Crystal  Space group  System  Method  Remark  Result
niobium phosphide (NbP)  I41md  -  optB88-vdW  -  average volume per atom 16.2 Å^3/atom
NaBiSSe  R3m  -  PBE  -  electron band mass 0.20 m_e
PtOTe  P3m1  -  PBE  -  min. optical phonon freq. at Γ (imag. as negative) 121.2 cm-1
InBPAs  P3m1  (10-10) biaxial strain, ε = +1.6%  PET-OMAD-S (machine-learned potential)  -  strain energy 5.163 meV atom⁻¹; average in-plane stress (σxx + σyy)/2 (tensile > 0) 2.733 GPa
Zr2SnHfO8  I-42m  at the lattice parameters of Zr2SnGeO8  PBE  -  stiffness matrix element C11 440.8 GPa; stiffness matrix element C12 155.1 GPa; stiffness matrix element C13 98.20 GPa; stiffness matrix element C33 292.2 GPa; stiffness matrix element C44 30.44 GPa
PbGe5  C2/m  +1.5% uniaxial strain along [100]  WC  -  density of states N(E) averaged over approximately EF ± 0.4 eV 0.195 states/eV per atom; uniaxial stress (+ tensile, − compressive) 1.146 GPa
SrZnNF  P4/nmm  -  SevenNet-0+D3(BJ) (machine-learned potential)  -  min. optical phonon freq. at Γ (imag. as negative) 53.20 cm-1
Y5GaN6  P-6m2  -  r2SCAN  without LO-TO splitting  highest phonon wavenumber at q = 0 (without LO–TO splitting) 748 cm-1
Al4Te2SeS  P3m1  -  PET-OMAD-S+D3(BJ) (machine-learned potential)  -  min. optical phonon freq. at Γ (imag. as negative) 26.75 cm-1
CoSb2  Pnnm  -  PBE  -  density of states N(E) averaged over approximately EF ± 0.2 eV 0.362 states/eV per atom
Ge3Si3N8  R3  +1% biaxial strain in the (0001) plane  PBE+D3(BJ)  -  electron band mass 0.32 m_e
Ba4MnNiO6  Cc  -  PBE+U  -  average volume per atom 18.0 Å^3/atom
lithium bismuthate (LiBiO3)  R-3c  -  SevenNet-l3i5 (machine-learned potential)  -  shear modulus (VRH average) 54.07 GPa; Young's modulus E in the Hill approximation 136.5 GPa; stiffness matrix element C11 174.9 GPa; stiffness matrix element C12 64.81 GPa; stiffness matrix element C13 64.09 GPa; stiffness matrix element C33 133.8 GPa
MgAl3B8  C2/m  -  optB88-vdW  doubtful  density of states N(E) averaged over approximately EF ± 0.4 eV 0.107 states/eV per atom
In2AsAlN4  Pm  -  TPSS  doubtful: this method may have relaxed the cell to another structure than the given one  hole eff. mass (directional harmonic avg.) 0.590 m_e
MgZnGe2O6  Cm  -  PBEsol  -  average of the 4 shortest interatomic distances from the Ge site 1.781 Å
In2AlGaMg2O8  Pm  uniaxially strained by +3% along [001]  SevenNet-l3i5 (machine-learned potential)  -  strain energy 5.369 meV atom⁻¹; uniaxial stress (+ tensile, − compressive) 4.889 GPa
Li3InAs2Mo2O14  P-1  -  PBE  -  density 4.236 g/cc; average nearest-neighbor distance 1.805 Å; unit-cell parameter a 5.379 Å; b-axis length 5.556 Å; c 10.04 Å; average of the 6 shortest interatomic distances from the In site 2.170 Å
MnCoNi2  Pmmm  [001] axis strained by +1%, remaining dimensions unchanged  MEAM (force field)  -  strain energy 0.959 meV atom⁻¹; uniaxial stress (+ tensile, − compressive) 2.676 GPa
ZnLa2P2Te  P-6m2  (0001) biaxial strain, ε = -0.75%  PET-MAD-S 1.6 (machine-learned potential)  without LO-TO splitting  highest phonon wavenumber at q = 0 (without LO–TO splitting) 421 cm-1
GeSb2SeTe3  -  two-dimensional crystal, +2.4% in-plane uniaxial strain perpendicular to the shortest lattice vector  LDA  doubtful  ionization energy 5.77 eV
Ga4TeSe3  P3m1  +1.5% uniaxial strain along [1-100], other dimensions held  PBE+D4  doubtful: the gap is so narrow that the bands may be inverted  electron band mass 0.07 m_e
Y2MoN2O2  P-6m2  at 2.5 GPa  PW91  -  density of states N(E) averaged over approximately EF ± 0.2 eV 0.278 states/eV per atom
zinc silicon nitride (ZnSiN2)  P-6m2  -  rVV10  without LO-TO splitting  highest phonon wavenumber at q = 0 (without LO–TO splitting) 680 cm-1